Calculated properties

OH-terminated amorphous SiO2 (4.1 OH nm⁻²), reaction O-H* + TiCl4 → O-TiCl3* + HCl at a full inhibitor layer of bis(dimethylamino)dimethylsilane (bound by SiMe2(NMe2)2 + H* → SiC4H12N* + C2H7N; 2.1 per nm²), 1.45 nm² cell
functional: HSE06-D3(BJ)//r2SCAN+rVV10
remark: not checked against measurements; one patch of a glass that a learned potential made; the slab has a lower form
transition-state energy (relative to the separated reactants): -0.02 eV
activation barrier (from the adsorbed state): 0.63 eV
reaction energy (from the separated reactants to the adsorbed products): -0.25 eV
reaction energy (from the separated reactants to the separated products): -0.20 eV

Cl_i defect in amorphous In-Ga oxide, cation ratio In:Ga = 1:2, at a site where it rests at charge -1 as a chloride ion, with Cl bonded to Ga at 2.38 Å, In at 2.55 Å, In at 2.75 Å, Fermi level at the conduction band minimum, against ½Cl2
functional: HSE06 (relaxed in HSE06)
remark: a learned potential made the glass; not checked against measurements; one site in one model; includes a lasting rearrangement of the glass
formation energy (charge -1): -0.57 eV